Crystal; Functional; Shortest bond from adsorbate C to surface Sc [Å]; Longest C-C bond length within the adsorbate [Å]; C-H bond length within the adsorbate [Å]
cyclo[CCHCHCHCH] adsorbed on Sc/Si-terminated ScSi(010) (axes c < a < b); rev-vdW-DF2; 2.33; 1.45; 1.09